First-principles data

Nb4C3Bi2 (P-3m1) was studied in r2SCAN+rVV10, where its V/N equals 16.3 Å3/atom.
Within r2SCAN+rVV10, Sc5As4Se (Immm) is found to have a shear modulus of 65 GPa and a Young's modulus of elasticity of 158 GPa.
Eu6ClF13 (P21/m) was studied in DFT (r2SCAN), where its V/N equals 14.9 Å3/atom.
PbThO4 (P2/c) was studied in HSE06+D3, where its formation energy equals -2.40 eV per atom.
Within optB86b-vdW, a BiTeSe4(100) slab (P2/m) is found to have a surface formation energy of 0.22 J m⁻².
Within r2SCAN+U, AlCrSbO6 (P42nm) is found to have a bulk elastic modulus of 235 GPa.
Within HSEsol, La2PN (R-3m) is found to have a net magnetization of 0.00 μB/atom.
Within DFT (r2SCAN), kappa-Hf9Mo4Ni is found to have a V/N of 19.5 Å3/atom.